formula & symmetry & case & functional & remark & result \\
\hline
Sc2In2AlN5 & R3m & - & LAK & - & directionally averaged hole effective mass (harmonic mean) 0.602 m_0 \\
BaSrHf₂O₆ & P4/mmm & on the lattice of BaSrTi2O6 & RPBE & doubtful & directionally averaged hole effective mass (harmonic mean) 1.155 m_0 \\
Li$_{16}$Sb$_{2}$N$_{8}$O & R$\bar{3}$, rhombohedral & - & PW91 & - & directionally averaged hole effective mass (harmonic mean) 0.833 m_0 \\
GeSiN$_{2}$O & P2$_{1}$, monoclinic & +0.75% (100) biaxial strain & r²SCAN & doubtful & directionally averaged hole effective mass (harmonic mean) 5.951 m_0 \\
hafnium titanium oxide (HfTiO$_{4}$) & Pmc2$_{1}$, orthorhombic & - & GGA-PBEsol & - & directionally averaged hole effective mass (harmonic mean) 3.724 m_0 \\
Ga$_{2}$Te$_{2}$ClI & - & 2D sheet & GGA-PBEsol & - & directionally averaged hole effective mass (harmonic mean) 0.356 m_0 \\
yttrium oxide (Y$_{2}$O$_{3}$) & P2$_{1}$/m, monoclinic & +0.75% (010) biaxial strain & GGA-PBE & - & directionally averaged hole effective mass (harmonic mean) 1.215 m_0 \\
zinc molybdenum tungsten nitride (Zn$_{6}$MoWN$_{8}$) & Pm, monoclinic & (010) plane strained biaxially by +1.5%, remaining dimensions unchanged & r²SCAN & - & directionally averaged hole effective mass (harmonic mean) 1.396 m_0; E$_{strain}$ 5.999 meV atom⁻¹; direction-averaged in-plane stress σ$_{ip}$ (positive for tension) 5.218 GPa \\
beryllium sulfide (BeS) & P4$_{2}$/mnm, tetragonal & - & GGA-PBEsol & - & directionally averaged hole effective mass (harmonic mean) 0.623 m_0 \\
MgZnSi$_{2}$O$_{6}$ & C2/c, monoclinic & shear strain of +1.5% between the [100] and [010] directions & GGA-PBEsol & doubtful & directionally averaged hole effective mass (harmonic mean) 4.766 m_0 \\
In2GaAlO6 & R3 & - & r²SCAN & - & directionally averaged hole effective mass (harmonic mean) 1.944 m_0 \\
calcium strontium titanium oxide (CaSrTi$_{2}$O$_{6}$) & P4mm, tetragonal & - & GGA-PBE & doubtful & directionally averaged hole effective mass (harmonic mean) 1.481 m_0 \\
GeSiO$_{4}$ & Pc, monoclinic & - & LDA & - & directionally averaged hole effective mass (harmonic mean) 3.617 m_0 \\
BaAl$_{2}$B$_{2}$O$_{7}$ & R32, rhombohedral & - & GGA-PBEsol & doubtful & directionally averaged hole effective mass (harmonic mean) 4.487 m_0 \\
ScLaLuAlO6 & R3 & on the lattice of ScLaBiAlO6 & GGA-PBE & - & directionally averaged hole effective mass (harmonic mean) 1.077 m_0 \\
GeSi$_{2}$N$_{4}$ & Pm, monoclinic & uniaxial [100] strain of +1.5% & GGA-PBE & doubtful & directionally averaged hole effective mass (harmonic mean) 1.267 m_0 \\